{"compound": "Ti2IrPd2PtAl2", "space_group": "P-4m2, tetragonal", "method": "r2SCAN", "worst-axis resistivity scaling figure of merit ρ_0 × λ [×10⁻¹⁶ Ω m²]": 13.2}
{"compound": "TlVF2", "space_group": "R-3m, rhombohedral", "method": "r²SCAN+U+rVV10", "imaginary part of the dielectric constant due to interband transitions at 3 eV": 1.8, "imaginary part of the dielectric constant due to interband transitions at 5 eV": 1.0}
{"compound": "Mn4Au2CN", "space_group": "P-3m1, trigonal", "method": "r2SCAN", "partial DOS of Mn 3d states at E_F per eV and Mn atom": 0.36, "partial DOS of Au 5d states at E_F per eV and Au atom": 0.069, "partial DOS of C 2p states at E_F per eV and C atom": 0.13, "partial DOS of N 2p states at E_F per eV and N atom": 0.29}
{"compound": "TaS2", "space_group": "P6_3/mmc, hexagonal", "method": "HSE06", "largest unsigned sphere-projected magnetic moment among tantalum sites [Bohr magnetons]": 0.38}
{"compound": "Rb3NbSe4", "space_group": "I-43m, cubic", "method": "r²SCAN+rVV10", "nearest-neighbour bond length d(Nb–Se) [Å]": 2.42, "nearest-neighbour bond length d(Rb–Se) [Å]": 3.36}
{"compound": "Y2Ni4IrGa3", "space_group": "P-4m2, tetragonal", "method": "r2SCAN", "DOS at the Fermi level [per eV per atom]": 0.77}
{"compound": "WMn4Al3", "space_group": "P4/mmm, tetragonal", "method": "r2SCAN", "average volume per atom [Å^3/atom]": 13}
{"compound": "C6H18N8O6S2", "space_group": "P-1, triclinic", "method": "r²SCAN+rVV10", "computed energy gap [eV]": 3.3}
{"compound": "Na3BiO(OH)4·2H2O", "space_group": "P-1, triclinic", "method": "r²SCAN+rVV10", "hole density-of-states effective mass [mₑ]": 13, "hole effective density of states (Nv) at 300 K [cm^-3]": 1.1e+21, "energy offset between the first and second valence bands [eV]": 0.06}
{"compound": "HgVTeO6", "space_group": "C2/c, monoclinic", "method": "r2SCAN", "⟨V_Bader⟩(Hg) [Å³]": 20.2, "⟨V_Bader⟩(V) [Å³]": 7.0, "⟨V_Bader⟩(Te) [Å³]": 8.9, "⟨V_Bader⟩(O) [Å³]": 13.9}
{"compound": "C4H4FN3O", "space_group": "P2_1/c, monoclinic", "method": "r²SCAN+rVV10", "nearest-neighbour bond length d(H–N) [Å]": 1.01, "nearest-neighbour bond length d(C–H) [Å]": 1.08, "nearest-neighbour bond length d(C–O) [Å]": 1.25, "nearest-neighbour bond length d(C–N) [Å]": 1.33, "nearest-neighbour bond length d(C–F) [Å]": 1.35}
{"compound": "PtAgAu2", "space_group": "Cm, monoclinic", "method": "r2SCAN", "average volume per atom [Å^3/atom]": 17}
{"compound": "Sr2CaAg3", "space_group": "P-3m1, trigonal", "method": "r2SCAN", "optical absorption per unit volume of a small spherical particle in water between 400 and 700 nm [μm²/μm³]": 35, "optical absorption per unit volume of a small spherical particle in water between 700 and 1350 nm [μm²/μm³]": 13}
{"compound": "SrY2Si2S8", "space_group": "Cc", "method": "r2SCAN", "energy offset between the first and second valence bands [eV]": 0.00}
{"compound": "C26H28CoN6O8", "space_group": "P-1, triclinic", "method": "HSE06", "computed E_g (direct) [eV]": 3.31}
{"compound": "ThTe2Cl2", "space_group": "C2/m, monoclinic", "method": "HSE06", "computed band-gap energy (incl. SOC) [eV]": 0.00}